Calculated properties

crystal	space group	system	method	remark	result
rubidium rhodizonate (RbC3O3)	C2/m, no. 12	-	MN12-SX	-	theoretical max. energy gap near EF 2.303 eV; theoretical electronic gap between occupied and empty levels 1.526 eV
AuCuSnBi	P3m1, no. 156	-	PET-MAD-S 1.6 (machine-learned potential)	-	elastic stiffness constant C44 25.55 GPa; VRH Poisson's ratio 0.358; longitudinal wave velocity of the polycrystalline aggregate 3.244 km/s; vt (polycrystal) 1.527 km/s; Debye temperature from elastic constants 182.4 K
La2Ni(110) surface	C2/m, no. 12	14.0 Å film	HSE06	doubtful: the cells may differ in a second way, such as a distortion that only some of them made, so their differences needn't come from the stated change	WF 2.80 eV
RbKPt2O4	Amm2, no. 38	-	PBEsol	-	minimum optical phonon frequency ω_min at the Γ point (imaginary modes negative) 65.11 cm-1
potassium pentaselenide (K2Se5)	C2/m, no. 12	neutral K-site vacancy (VK), 28-atom cell	r2SCAN	-	average outward movement of the atoms coordinating the defect site 0.011 Å; maximum host-atom displacement Δr_max 0.387 Å
CoPdNi2(11-20) surface	P3m1, no. 156	7.7 Å film	PBEsol	-	mean density of states in a window of roughly ±0.2 eV centred on EF 1.398 states/eV per atom; degree of spin polarisation around EF -76.61 %; largest atomic spin magnetic moment 2.018 Bohr magnetons
FePtPdNi	Amm2, no. 38	neutral antisite Pt on the Ni sublattice (PtNi) (site 1 of 2), 32-atom cell	r2SCAN	-	mean density of states in a window of roughly ±0.4 eV centred on EF 0.636 states/eV per atom; degree of spin polarisation around EF -52.99 %; net magnetic moment of the simulation cell (spin only) 39.57 Bohr magnetons; largest atomic spin magnetic moment 3.484 Bohr magnetons
Nb4GeSe8	P-1, no. 2	neutral Se-site vacancy (VSe) (site 1 of 4), 26-atom cell, from the pure elements	r2SCAN	doubtful: it includes the strain energy of another functional's geometry	formation energy 3.08 eV
CaCo2B2N(100) surface	I4/mmm, no. 139	6.9 Å film	HSE06	-	theoretical Eg 0.00 eV
BaSr2Ca4	P3m1	neutral Ba vacancy, 28-atom cell, from the pure elements	SevenNet-l3i5 (machine-learned potential)	-	formation energy 0.33 eV
Ga4AlP4As	I-4, no. 82	neutral Li in an interstitial position (Li_i), 30-atom cell, from the pure elements	SCAN+rVV10	doubtful: it includes the strain energy of another functional's geometry	formation energy 0.63 eV
KAuI4O12	P1, no. 1	-	rSCAN	-	theoretical max. energy gap near EF 2.501 eV; theoretical electronic gap between occupied and empty levels 2.501 eV
MoO2Cl2	-	sheet	r²SCAN+rVV10	-	ionization potential (IP) 8.48 eV
Cu2GeSSe2	Imm2, no. 44	-	PET-MAD-S 1.6 (machine-learned potential)	-	minimum optical phonon frequency ω_min at the Γ point (imaginary modes negative) 59.90 cm-1
Y3PSe2(10-10) surface	P-3m1, no. 164	13.8 Å film	rev-vdW-DF2	doubtful: it includes the strain energy of another functional's geometry	surface energy 1.33 J/m²
Sc5IrZn4(110) surface	P4/mmm, no. 123	9.3 Å film	BLYP	-	WF 2.56 eV